{"formula": "Mg2VWO6", "sg": "P1", "xc": "r2SCAN+U", "net magnetization [Bohr magnetons per atom]": 0.30}
{"formula": "MgZn3Te4", "sg": "I-42m", "xc": "r2SCAN+rVV10", "net magnetization [Bohr magnetons per atom]": 0.00}
{"formula": "Mg2SnP2Te", "sg": "P3", "xc": "r2SCANh", "heat of formation [eV per atom]": -0.57}
{"formula": "NaTe", "sg": "P42/mnm", "measured": "NaTe (phase not stated): formation enthalpy -173.3 kJ/mol", "xc": "r2SCAN+rVV10", "heat of formation [eV per atom]": -0.74}
{"formula": "FeNiSiP", "sg": "P21/m", "xc": "r2SCAN", "mass density [g cm⁻³]": 6.17, "ΔE vs. competing phases [meV per atom]": 63, "cohesive energy (E_coh) [eV per atom]": 4.74, "DOS(E_F) [per eV per atom]": 0.37}
{"formula": "vacancy-ordered double perovskite Cs2TcCl6", "sg": "Fm-3m", "xc": "r2SCAN+rVV10", "max. atomic moment [μ_B]": 2.07, "μ_0M [T]": 0.00, "energetic preference for ferromagnetism over the lowest-lying alternative ordering [meV per magnetic atom]": -5}
{"formula": "SrTh2O4(O2)", "sg": "P63/mmc", "xc": "r2SCAN", "heat of formation [eV per atom]": -3.31}
{"formula": "NaCrAs", "sg": "Pnma", "xc": "r2SCAN+rVV10", "heat of formation [eV per atom]": -0.40}